Simulation summary

formula & symmetry & case & theory & remark & substitution energy [eV] \\
\hline
Zr4PtCu & P4/mmm & Co substituting for Pt, 1 in 4 & DFT-HSE06 & - & 1.37 \\
HfCrCo & Amm2 & point defect Mn$_{\mathrm{Co}}$ (next to 2 Co, 4 Cr and 6 Hf), 1 in every 12 substituted & r²SCAN-L & doubtful: it includes the strain energy of another functional's geometry & 0.14 \\
La$_{2}$YAlO$_{6}$ & R$\bar{3}$ & point defect Lu$_{\mathrm{Y}}$, 1 in every 4 substituted & AM05 & doubtful: it includes the strain energy of another functional's geometry & -0.14 \\
B20 PdGa & - & point defect Sn$_{\mathrm{Ga}}$, 1 in every 16 substituted & OFR2 & doubtful: it includes the strain energy of another functional's geometry & 0.42 \\
Mo$_{3}$B$_{2}$ & P4/mbm & point defect Gd$_{\mathrm{Mo}}$ (12-fold site), 1 in every 18 substituted & MACE-MPA-0 (machine-learned potential) & - & 1.68 \\
MgPbBr$_{4}$ & P2/m & point defect Sb$_{\mathrm{Pb}}$, 1 in every 4 substituted & rVV10 & - & 2.20 \\
CaPdNi3B & P6/mmm & C substituting for B, 1 in 6 & DFT-HSE06 & - & 0.87 \\
La$_{6}$RuIr$_{2}$Rh & R3 & point defect Y$_{\mathrm{La}}$ (site 2 of 2), 1 in every 18 substituted & DFT-PBEsol & - & -0.05 \\
cubic BaFeO$_{3}$ & - & point defect Sb$_{\mathrm{Fe}}$, 1 in every 7 substituted & DFT-PBEsol & - & -0.85 \\
Mg$_{3}$Zn$_{5}$S$_{5}$Se$_{3}$ & Pm & point defect Cl$_{\mathrm{Se}}$ (site 3 of 3), 1 in every 6 substituted & MACE-MPA-0 (machine-learned potential) & - & -0.21 \\
ordered WSe$_{0.75}$Te$_{1.25}$ & P3m1 & point defect Sb$_{\mathrm{Te}}$ (site 3 of 5), 1 in every 15 substituted & DFT-HSE06 & doubtful: it includes the strain energy of another functional's geometry & 1.37 \\
Hf3TiS8 & R-3m & La substituting for Hf, 1 in 12 & SCAN+rVV10 & doubtful: the cell isn't fully relaxed & 1.21 \\
zinc-blende HgSe & - & substitutional Sc impurity at the Hg site, 1-in-16 replacement & MACE-MPA-0 (machine-learned potential) & - & -2.54 \\
spinel ZnGa$_{2}$O$_{4}$ & - & point defect Hf$_{\mathrm{Ga}}$, 1 in every 8 substituted & DFT-HSE06 & - & -1.58 \\
TiIrSi & Pnma & point defect Au$_{\mathrm{Ir}}$, 1 in every 8 substituted & DFT-PBEsol & - & 1.40 \\
wurtzite AlN & P63mc & Pd substituting for Al, 1 in 36 & DFT-r2SCAN & - & 7.40 \\
AuSnSb & R3 & Zn substituting for Au (site 1 of 3), 1 in 12 & DFT-HSE06 & - & 0.20 \\
triclinic CuWO$_{4}$ & - & point defect Ta$_{\mathrm{W}}$, 1 in every 4 substituted & GAM & not the ground state; doubtful: it includes the strain energy of another functional's geometry & -0.62 \\
HfZrSn & P4/nmm & point defect Pb$_{\mathrm{Sn}}$, 1 in every 8 substituted & r²SCAN-L & doubtful: it includes the strain energy of another functional's geometry & 0.79 \\
RuSn2 & I4/mcm & Au substituting for Sn, 1 in 16 & DFT-r2SCAN & - & 0.79 \\
hexagonal ZrP & P63/mmc & Nb substituting for Zr, 1 in 16 & DFT (LDA) & doubtful: it includes the strain energy of another functional's geometry & 1.28 \\
Hf$_{6}$VBi$_{2}$ & P31m & point defect Sn$_{\mathrm{Bi}}$, 1 in every 6 substituted & DFT-r2SCAN & - & -0.51 \\
BaCaMg & C2/m & point defect Na$_{\mathrm{Ca}}$, 1 in every 12 substituted & TM & doubtful: it includes the strain energy of another functional's geometry & 0.10 \\
PdNb$_{2}$S$_{6}$ & C2/m & point defect P$_{\mathrm{S}}$ (site 1 of 3), 1 in every 18 substituted & PET-OMAD-S (machine-learned potential) & doubtful: it includes the strain energy of another functional's geometry & 1.51 \\
HfFe$_{5}$ & F$\bar{4}$3m & point defect Cu$_{\mathrm{Fe}}$ (16-fold site), 1 in every 20 substituted & r²SCAN-L & doubtful: it includes the strain energy of another functional's geometry & 0.57 \\
KLi6BiO6 & R-3m & Si substituting for Bi, 1 in 4 & AM05 & doubtful: it includes the strain energy of another functional's geometry & -2.84 \\
enargite Cu$_{3}$AsS$_{4}$ & - & point defect Se$_{\mathrm{As}}$, 1 in every 4 substituted & DFT-PBEsol & - & 1.23 \\
Cu$_{2}$ZnIn$_{2}$S$_{5}$ & P1 & point defect Si$_{\mathrm{In}}$ (site 1 of 2), 1 in every 8 substituted & DFT-HSE06 & - & 1.59 \\
Cu$_{2}$Al$_{3}$ & P$\bar{3}$m1 & point defect Sb$_{\mathrm{Al}}$ (6-fold site), 1 in every 18 substituted & r²SCAN+D3(BJ) & doubtful: it includes the strain energy of another functional's geometry & 1.94 \\
Y$_{3}$Sc$_{4}$N$_{7}$ & Imm2 & point defect Si$_{\mathrm{N}}$ (site 3 of 7), 1 in every 14 substituted & DFT-HSE06 & doubtful: it includes the strain energy of another functional's geometry & 6.31 \\
2H-NbSe$_{2}$ & - & point defect Zr$_{\mathrm{Nb}}$, 1 in every 8 substituted & DFT (LDA) & doubtful: it includes the strain energy of another functional's geometry & -0.59 \\
Zn$_{2}$Mo$_{3}$O$_{8}$ & P6$_{3}$mc & point defect Cr$_{\mathrm{Zn}}$ (4-fold site), 1 in every 4 substituted & r²SCAN+rVV10 & doubtful: this method may have relaxed the cell to another structure than the given one & 0.23 \\